Calculated properties

Mg6STe5 in C2/m by GLLB-SC (remark: doubtful) → reciprocal of the direction-averaged inverse hole effective mass 0.575 m0
C2 Ca1 Rh1 Ru1 in I-4m2, (100) surface plane, 3.7 Å thin film by HSE06 → calculated VBM–CBM gap 0.00 eV
hexagonal perovskite barium nickel trioxide, (11-20) surface plane, 11.2 Å thin film by HSE06 → electron affinity 3.41 eV
LaY2Ga3N6 in C2 by PET-OMAD-S (machine-learned potential) → G_VRH 48.96 GPa, Young's modulus E in the Hill approximation 131.4 GPa, highest zone-center phonon frequency of the computed cell 721.2 cm^-1, mixing energy relative to LaGaN₂ and YGaN₂ in the P3121 structure -7.507 meV/atom, Poisson's ratio from the Hill-averaged bulk and shear moduli 0.342, vL (polycrystal) 5.835 km s⁻¹
Pb4 S1 Sn1 Te4 in Cm, Sb at the Te position (Sb_Te) (site 4 of 4), substitution level 1/12 by optB86b-vdW (remark: doubtful: it includes the strain energy of another functional's geometry) → substitutional energy 1.24 eV
Ga3Al2NP4 in Cm, (010) surface, 7.5 Å film by r2SCAN → ionisation energy 5.77 eV
BaNiSnGe2 in I4mm, (100) surface, 4.6 Å film by r2SCAN → average nearest-neighbor distance 2.625 angstrom, extent of the slab's atomic coordinates along the surface normal 3.032 angstrom, minimum interatomic distance 2.295 angstrom
Ca1 Cr2 Se4 in P2/m, Br at the Se position (Br_Se) (4-fold site), substitution level 1/16 by HSE06 (remark: doubtful) → calculated width of the largest electronic gap close to EF 0.547 eV
Hf4 Mg1 N5 in I4/m, (110) surface plane, 10.0 Å thin film by v2-sregTM → E_vac − EF 2.88 eV
ordered Sb₂S₀.₅Te₂.₅ in Cm, ultrathin sheet, 1L by HSE06+D3 → average nearest-neighbor distance 2.847 angstrom, thickness between the outermost atoms 7.525 angstrom, cell parameter a 4.180 angstrom, length of lattice vector b 7.262 angstrom
Fe1 Pt1 Sc2 in Fm-3m, Al at the Fe position (Al_Fe), substitution level 1/8 by LDA (remark: doubtful) → total spin moment per cell 0.002 Bohr magnetons
Ba4 O12 Ru3 Zr1 in R-3m by r2SCAN → calculated VBM–CBM gap 0.00 eV
Mg14 Ni1 Sn1 in Amm2, neutral vacancy on the Mg sublattice (V_Mg) (site 2 of 7), 32-atom simulation cell by PBEsol → N(E) within ~0.4 eV of EF 0.410 states/eV per atom
Sr3V2O8 in R-3m, Ta substituting for V, 1 in 4 by mBEEF (remark: doubtful: it includes the strain energy of another functional's geometry) → substitutional energy -0.60 eV
Ag4 Se5 Sn1 in I4/m, neutral Ag on the Sn site (Ag_Sn), 40-atom simulation cell by LDA → N(E) within ~0.4 eV of EF 0.456 states/eV per atom
Mg2 S2 Se1 Zn1 in Cmc2₁, (110) surface plane, 18.0 Å thin film by HISS (remark: doubtful: it includes the strain energy of another functional's geometry) → surface energy γ 0.49 J/m²
zinc-blende mercury(II) selenide, Sn at the Se position (Sn_Se), x_Sn = 6.25% by OFR2 (remark: doubtful: the moment doesn't fit the electron count, so bands are partly filled on this k-mesh) → total spin moment per cell 0.961 Bohr magnetons, maximum atom-resolved spin moment 0.148 Bohr magnetons
ordered Tl₂CSe₂.₅S₀.₅ in P1 by PBEsol → E_form 0.09 eV/atom
Fe1 Mn2 Ni8 Pd1 in Amm2, neutral vacancy on the Ni sublattice (V_Ni) (site 4 of 5), 24 atoms per supercell, pure elements as reference by r2SCAN → formation energy E_f 2.05 eV
In7 Ni3 in Im-3m, neutral native In interstitial (Inᵢ), 40-atom host supercell, Ni-rich regime by PET-OMat-S (machine-learned potential) → formation energy E_f 2.06 eV
TaW3S4Se4 in Cm, Sb substituting for Se (site 1 of 4), 25% Sb by r2SCAN+D3(BJ) → cell parameter a 26.58 angstrom, length of lattice vector b 3.219 angstrom, cell length c 5.665 angstrom, avg. dopant–NN distance (3 neighbors) 2.859 angstrom, relative change in mean atomic volume 3.058 %
Al1 C1 Ti3 in R-3m, Se at the C position (Se_C), substitution level 1/7 by PBEsol → substitutional energy 2.89 eV
Ba2IrZnO6 in Fm-3m by r2SCAN (remark: not the ground state) → maximum atom-resolved spin moment 1.313 Bohr magnetons
ordered Cs₀.₇₅Rb₀.₂₅BaAs₀.₅Sb₀.₅ in I4mm by PET-OMat-S (machine-learned potential) (remark: doubtful: a reported test of magnetic order or of stability may not show what is said of it) → mixing energy relative to Cs₂Ba₂AsSb and Rb₂Ba₂AsSb in the P4mm structure -0.497 meV/atom